DFT results

Q: What does DFT-HSE06 give for a (001)-oriented film of silicon dioxide (approximately 8 Å thick)?
A: The ionisation energy is 8.2 eV.

Q: What does vdW-DF-cx give for an atomically thin sheet of cadmium(II) bromide?
A: The ionisation energy is 7.0 eV.

Q: What does HSE06@PBE give for an Al5PAs4(100) slab [I-4, no. 82] (d_slab = 13.4 Å)?
A: The ionisation energy is 5.0 eV.

Task: estimate the PBE+D3(BJ) result for an atomically thin sheet of MoWS4 [Pmma, no. 51] (number of layers: 2).
Answer: ionisation energy 5.3 eV

Q: What does DFT-PBEsol give for a ZnCdS2(11-20) slab [P3m1, no. 156] (d_slab = 5.9 Å)?
A: The ionisation energy is 6.1 eV.

Q: What does PBE0@PBE give for the (10-10) surface of wurtzite ZnS [P63mc] (10.0 Å film)?
A: The ionisation energy is 7.2 eV.
As measured, ZnS (phase not stated) has an ionisation energy of 7.5 eV.

Task: estimate the DFT (LDA) result for a baddeleyite-type hafnium dioxide(001) slab (d_slab = 7.9 Å).
Answer: ionisation energy 7.5 eV

Q: What does DFT-PBEsol give for an Al2AsSb(11-20) slab [R3m, no. 160] (d_slab = 6.3 Å)?
A: The ionisation energy is 5.0 eV.

Q: What does SCAN give for a Sn2GeSeTe2(11-20) slab [P3m1, no. 156] (d_slab = 6.4 Å)?
A: The ionisation energy is 4.6 eV.

Task: estimate the HSE06@PBE result for a ZnPbSSe(10-10) slab [P63mc, no. 186] (d_slab = 6.8 Å).
Answer: ionisation energy 5.9 eV

Q: What does DFT-PBEsol give for a Zn2MgTe3(11-20) slab [P3m1, no. 156] (d_slab = 4.4 Å)?
A: The ionisation energy is 5.6 eV.

Task: estimate the HSE06@PBE result for a NaRbF2(110) slab [P4/mmm, no. 123] (d_slab = 5.3 Å).
Answer: ionisation energy 7.2 eV